First-principles data

We ran DFT-PBE on MnFePtNi [No. 99] (remark: doubtful: it includes the strain energy of another functional's geometry) and found that its formation enthalpy is -0.1 eV/atom.
When Zn4TeSSe2 [P3m1] (2 + 2 superlattice) is calculated with r²SCAN+D3(BJ) (remark: doubtful: it includes the strain energy of another functional's geometry), the formation enthalpy is -0.8 eV/atom.
We ran PBE+D3(BJ) on Zn₂PBr [No. 156] and found that its formation enthalpy is -0.4 eV/atom.
We ran PET-MAD-S 1.6 (machine-learned potential) on PdPtGeSi [No. 6] (periodic 1/1 multilayer) and found that its formation enthalpy is -0.5 eV/atom.